DFT results

crystal & case & method & remark & isotropic ¹⁷O hyperfine coupling [MHz] & principal ¹⁷O hyperfine value (smallest in size) [MHz] & principal ¹⁷O hyperfine value (middle in size) [MHz] & principal ¹⁷O hyperfine value (largest in size) [MHz] \\
\hline
InGaZnO$_4$ with an amorphous structure & O atom (neighbours Ga at 1.88 Å (which has 4 O), Zn at 2.03 Å (4 O), In at 2.24 Å (5 O), In at 2.30 Å (5 O); 3.74 Å from the defect) at an O vacancy holding two H (charge +1; as H2; the missing O was bonded to 2 In and 1 Ga; nearest metals In at 2.1 Å, Ga at 2.3 Å, In at 3.0 Å, Ga at 3.7 Å and Ga at 3.8 Å) & HSE06 on r2SCAN geometries & not checked against measurements; a learned potential made the glass; it may ionize in a larger cell; this form is never the stable one in HSE06 & -76.2 & -69.6 & -69.6 & -89.3 \\